A surface Si atom (bonded to Si and 4 Ti, and to Zr of the adsorbate; level with the adsorbate-free surface's top heavy atom; one of 2 alike) beside reacted ZrCp(NMe2)3 (split into C9H17N2Zr (on Si and Ti) and C2H6N (on Ti)) on clean C54-TiSi2(001) slab (at a coverage of 0.64/nm²) was studied in r2SCAN ΔSCF on r2SCAN+rVV10 geometries (remark: its lab check passed, but had no case like this; the thin slab distorts; the surface is metastable, as it has a lower form; other products may be lower), where its Si 2p3/2 binding energy (referenced to the Fermi level, calibrated to one measured line) equals 98.98 eV, its Si 2p3/2 binding energy shift relative to the substrate peak equals 0.01 eV, its Si 2p3/2 XPS shift due to initial-state effects, measured from the substrate's own peak equals 0.12 eV and its final-state (screening) contribution to the Si 2p3/2 binding energy shift from the substrate line equals -0.11 eV.
Within r2SCAN ΔSCF on r2SCAN+rVV10 geometries, a Si atom (in SiH3; bonded to 3 H, and to N of the surface) of the adsorbed product of the step SiH3(NiPr2) → SiH3* + NiPr2* on AlN(10-10) (clean surface) (at a coverage of 1.08/nm²) (remark: its lab check passed, but had no case like this; the product may have lower forms) is found to have an E_B(Si 2p3/2) (adsorbate-free surface E_vac = 0, calibrated to one experimental line) of 106.29 eV.
Within r2SCAN ΔSCF on r2SCAN+rVV10 geometries, a surface Si atom (bonded to F and 2 Si, and to F of the adsorbate; 1.5 Å below the adsorbate-free surface's top heavy atom; one of 2 alike) beside reacted SF6 (split into F4S (with no bond to the surface) and 2 × F (on Si)) on F-terminated Si(100)-(2×1) (one F per dimer atom) (at a coverage of 0.85/nm²) (remark: its lab check passed, but had no case like this; other products may be lower) is found to have an E_B(Si 2p3/2) (adsorbate-free surface E_vac = 0, calibrated to one experimental line) of 107.77 eV, a Si 2p3/2 binding energy shift relative to the substrate peak of 2.23 eV, a Si 2p3/2 XPS shift due to initial-state effects, measured from the substrate's own peak of 1.29 eV and a final-state (screening) contribution to the Si 2p3/2 binding energy shift from the substrate line of 0.94 eV.
A surface Si atom (bonded to 3 N, and to Mo of the adsorbate; 0.1 Å below the adsorbate-free surface's top heavy atom) beside intact adsorbed Mo(CO)6 on beta-Si3N4 (0001) (clean surface) (at a coverage of 0.67/nm²) was studied in r2SCAN ΔSCF on r2SCAN+rVV10 geometries (remark: its lab check passed, but had no case like this; the surface is metastable, as it has a lower form; at best metastable, as a reacted form is lower), where its E_B(Si 2p3/2) (adsorbate-free surface E_vac = 0, calibrated to one experimental line) equals 107.11 eV, its Si 2p3/2 binding energy shift relative to the substrate peak equals 0.31 eV, its Si 2p3/2 XPS shift due to initial-state effects, measured from the substrate's own peak equals 0.83 eV and its final-state (screening) contribution to the Si 2p3/2 binding energy shift from the substrate line equals -0.52 eV.
A surface Si atom (bonded to 3 Co and 2 Si, and to Si of the adsorbate; level with the adsorbate-free surface's top heavy atom) beside reacted SiBr4 (split into Br2Si (on Co and Si) and 2 × Br (on Co and Si)) on Si-terminated bare CoSi2(111) surface (outermost trilayer Si-Co-Si) (at a coverage of 0.91/nm²) was studied in RPBE ΔSCF on r2SCAN+rVV10 geometries (remark: its lab check passed, but had no case like this; other products may be lower), where its Si 2p3/2 binding energy (referenced to the Fermi level, calibrated to one measured line) equals 98.95 eV and its Si 2p3/2 binding energy shift relative to the substrate peak equals -0.54 eV.
Within PBEsol ΔSCF on r2SCAN+rVV10 geometries, a Si atom (in F3Si; bonded to 3 F, and to O of the surface) of reacted SiF4 (split into F3Si (on O and Ti) and F (on Ti)) on bare anatase TiO2(101) (coverage 0.86 per nm²) (remark: its lab check passed, but had no case like this; other products may be lower) is found to have an E_B(Si 2p3/2) (adsorbate-free surface E_vac = 0, calibrated to one experimental line) of 109.13 eV.
A Si atom (bonded to 3 H and N; one of 2 alike) of intact adsorbed trisilylamine on clean monoclinic HfO2(001) surface (at a coverage of 0.95/nm²) was studied in r2SCAN ΔSCF on r2SCAN+rVV10 geometries (remark: its lab check passed, but had no case like this; the surface is metastable, as it has a lower form; at best metastable, as a reacted form is lower; a bond of the surface opens), where its E_B(Si 2p3/2) (adsorbate-free surface E_vac = 0, calibrated to one experimental line) equals 106.60 eV.
A Si atom (bonded to C and 3 Cl) of intact adsorbed SiMeCl3 on clean Mo(110) surface (at a coverage of 0.89/nm²) was studied in r2SCAN ΔSCF on r2SCAN+rVV10 geometries (remark: its lab check passed, but had no case like this; at best metastable, as a reacted form is lower), where its Si 2p3/2 binding energy (referenced to the Fermi level, calibrated to one measured line) equals 103.04 eV.
A Si atom (bonded to 2 H and 2 N) of intact adsorbed SiH2(NEt2)2 on amorphous Al2O3 with 7.2 OH per nm² (coverage 0.45 per nm²) was studied in r2SCAN ΔSCF on r2SCAN+rVV10 geometries (remark: its lab check passed, but had no case like this; one small patch, and a learned potential made the glass; the surface is metastable, as it has a lower form), where its E_B(Si 2p3/2) (adsorbate-free surface E_vac = 0, calibrated to one experimental line) equals 106.43 eV.
A surface Si atom (bonded to 2 Si and Ge, and to N of the adsorbate; 0.7 Å below the adsorbate-free surface's top heavy atom) beside intact adsorbed NH3 on pristine Si0.5Ge0.5(100) with buckled dimers in a p(2×2) arrangement (at a coverage of 0.82/nm²) was studied in PBEsol ΔSCF on r2SCAN+rVV10 geometries (remark: one random arrangement of the alloy), where its E_B(Si 2p3/2) (adsorbate-free surface E_vac = 0, calibrated to one experimental line) equals 104.93 eV and its Si 2p3/2 binding energy shift relative to the substrate peak equals 0.64 eV.
A surface Si atom (bonded to O and 2 C, and to O of the adsorbate; 1.7 Å below the adsorbate-free surface's top heavy atom) beside reacted acetylacetone (enol) (turned into C6H11O2 (with CH3 from the slab, on Si)) on amorphous SiO2 terminated with 2.1 OSiMe3 and 2.1 OH per nm² (at a coverage of 0.69/nm²) was studied in HSE06 ΔSCF on r2SCAN+rVV10 geometries (remark: its lab check passed, but had no case like this; one small patch, and a learned potential made the glass; the surface is metastable, as it has a lower form; other products may be lower), where its E_B(Si 2p3/2) (adsorbate-free surface E_vac = 0, calibrated to one experimental line) equals 106.26 eV and its Si 2p3/2 binding energy shift relative to the substrate peak equals -2.16 eV.